Computed values

At the r2SCAN+rVV10 level, the reaction MoF6 → MoF5* + F* (dissociative adsorption) on bare Co(0001) (0.84 nm² cell) (remark: this method missed its lab check on barriers; a higher saddle may lie on the way; the saddle covers only a later part of the step; the saddle covers only part of the step) shows a reverse barrier of 0.21 eV.

At the HSE06 level, the (Mg_{In} + Zr_{In}) complex in cubic indium sesquioxide (in its lowest form at each charge) (remark: not checked against measurements) shows a hydrostatic strain-induced shift in formation energy for charge state q = 0 at ΔV/V = -1.5% of -90 meV, a hydrostatic strain-induced shift in formation energy for charge state q = 0 at ΔV/V = +1.5% of 83 meV, a ΔE_f at -2% biaxial strain in the (001) plane, lowest-energy defect orientation, q = 0 of -137 meV, a ΔE_f at +2% biaxial strain in the (001) plane, lowest-energy defect orientation, q = 0 of 90 meV, a ΔE_form (-1% strain, uniaxial stress ∥ [110], q = 0, most stable orientation) of -26 meV and a ΔE_form (+1% strain, uniaxial stress ∥ [110], q = 0, most stable orientation) of 13 meV.

At the HSE06 on r2SCAN geometries level, a Ga atom (bonded to 4 O at 1.83 to 1.92 Å) in amorphous Ga-Zn-O with Ga:Zn = 2:1 (defect-free, quenched sample 5) (remark: such values missed their lab check; a learned potential made the glass) shows a ⁷¹Ga QCC (C_Q) of -25.0 MHz.

According to DD-PBE0 on HSE06 geometries, the (N_{O} + Na_{Zn}) complex in wurtzite zinc(II) oxide (charge +2, spin 1, about C1 symmetry, nucleus: N with 1 O at 1.25 Å, 2 Zn at 2.08 to 2.10 Å and 1 Na at 2.77 Å, part of the defect and with the most spin) has a ¹⁴N isotropic hyperfine coupling constant of 18.4 MHz, a ¹⁴N anisotropic hyperfine constant b (A∥ = a + 2b) of -16.7 MHz, a C_Q(¹⁴N) of 1.92 MHz and a site spin magnetisation (Voronoi-cell integration) of 1.157 electrons.

According to harmonic transition-state theory on r2SCAN+rVV10//rev-vdW-DF2, AlCl2I* → AlCl2* + I* on Al/Cu-terminated θ-CuAl2(101) (remark: the same calculation in rev-vdW-DF2 missed its lab check on barriers) has a base-10 logarithm of the forward reaction rate constant in s⁻¹ at 200 °C of 11.3, a base-10 logarithm of the forward reaction rate constant in s⁻¹ at 300 °C of 11.5, a base-10 logarithm of the forward reaction rate constant in s⁻¹ at 400 °C of 11.6, a log10(k_rev/s⁻¹) at 300 °C, per site at unit coverages of 9.8 and a base-10 logarithm of the reactive sticking coefficient at 300 °C of 0.0.

At the HSE06 level, the Sn_{Hf} defect in hafnium orthosilicate (No. 141) (charge +1, spin 1/2, about C1 symmetry, nucleus: O with 1 Si at 1.66 Å and 2 Hf at 2.20 to 2.27 Å, 2.35 Å from the atom with the most spin) shows an isotropic ¹⁷O HFCC of -47.0 MHz, an anisotropic ¹⁷O hyperfine coupling constant b (A∥ = a + 2b) of -53.0 MHz, an oxygen-17 quadrupole coupling constant (QCC) of 4.08 MHz, an EFG asymmetry parameter η of 0.86, a site spin magnetisation (Voronoi-cell integration) of 0.319 electrons and a l = 0 projected spin population in the atom's PAW sphere of 0.008 electrons.

According to PBEsol on HSE06 geometries, the (Mg_{Zn} + W_{In}) complex in indium gallium zinc oxide (No. 10) (Ga and Zn ordered in rows, charge +2, spin 1/2, on the In site with 6 O at a mean 2.19 Å, about C1 symmetry, nucleus: Ga with 5 O at 1.85 to 2.11 Å, 3.63 Å from the atom with the most spin) (remark: sensitive to the k-mesh; the isotropic part lacks core polarization) has a ⁶⁹Ga isotropic hyperfine coupling of 22.4 MHz and a Ga-69 dipolar hyperfine constant A_dip (A∥ = A_iso + 2A_dip) of 1.35 MHz.

At the ωB97M-V//ωB97X-D3(BJ) level, the gas-phase oxidative addition of CH4 to MoI4 to form MoH(CH3)I4 (remark: this method missed its lab check on transition metals' reaction enthalpies) shows a ΔH_r(T = 298 K) of 213.4 kJ/mol, a ΔG of reaction at 100 °C and 1 bar of 263.6 kJ/mol, a ΔG of reaction at 200 °C and 1 bar of 276.5 kJ/mol, a ΔG of reaction at 300 °C and 1 bar of 289.0 kJ/mol and a ΔG of reaction at 400 °C and 1 bar of 301.2 kJ/mol.

At the RPBE level, bulk diffusion of Nb in fcc Rh (remark: the same calculation in r2SCAN missed its lab check) shows an energy of substitutional Nb relative to the lowest-energy Nb configuration there of 0.00 eV and a relative energy of the substitutional Nb–vacancy pair on Rh sites, referenced to the most stable Nb state there of 1.59 eV.

According to r2SCAN+rVV10, an O atom (bonded to C, and to Hf of the surface) of intact adsorbed EtCOOH on clean m-HfO2(-111) (coverage 0.76 per nm²) (remark: at best metastable, as a reacted form is lower; a bond of the surface opens) has a bonded O–C distance of 1.33 angstrom, an adsorbate–substrate bond distance d(O–Hf) of 2.03 angstrom and a height relative to the topmost heavy atom of the surface before adsorption of 0.7 angstrom.

According to HSE06, Tc on Al's site in α-Al2O3 (R-3c) (in its lowest form at each charge) (remark: not checked against measurements) has a (−1/0) thermodynamic transition level above the valence band edge of 5.47 eV, a pressure dependence of the (0/-1) level above E_V, d(E_T − E_V)/dP of 11 meV/GPa and a pressure coefficient of the energy separation from the (0/-1) level up to the CBM of 40 meV/GPa.

According to ωB97M-V//ωB97X-D3(BJ), the gas-phase ligand exchange Nb(CH3)3Cl2 + SiH3N(CH3)2 → Nb(N(CH3)2)(CH3)2Cl2 + SiH3CH3 (remark: not checked against measurements) has an activation enthalpy ΔH‡ at 298 K for the singlet pathway from isolated reactants of 79.4 kJ/mol.

According to RPBE//rev-vdW-DF2, the bond-breaking step MoO2Br2* → MoO2Br* + Br* on hydrogen-precovered molybdenum (321), 10.8 H nm⁻² (1.11 nm² cell) (remark: the layer rearranges into a higher form than its reference, and a lower one may exist; the clean surface's value is doubtful) has a ΔE_TS relative to the clean surface (gas-phase reference for both) of 1.75 eV.

According to rev-vdW-DF2//r2SCAN+rVV10, H/ZrN(100) with 2.4 H atoms nm⁻² adsorbed on the originally clean surface (0.84 nm² cell) has a vacuum level relative to the Fermi level of 4.25 eV and a change in surface work function compared with the surface before modification of 1.53 eV.

At the RPBE level, diffusion of the interstitial C along the Σ9 (221)[1-10] symmetric tilt grain boundary in CsCl-type NiAl (remark: not checked against measurements) shows a defect formation energy at the boundary minus that of the same defect in bulk NiAl of -0.98 eV.

According to rev-vdW-DF2 on r2SCAN+rVV10 geometries, one CH4 molecule in amorphous phase of As2Se3 (at one cell's bottleneck, centred 2.14 Å from the nearest atom of the undisturbed glass, closest contact H to As 2.55 Å) (remark: not checked against measurements; a learned potential made the glass; one of the path's saddles is unconfirmed, so the barrier may be too low; a lower path may be missing) has a permeation energy barrier ΔE_perm (top of the easiest pathway through the glass, with the free gas as zero) of 0.68 eV and a migration energy E_m (deepest site to the peak of the lowest-barrier path across the glass) of 0.90 eV.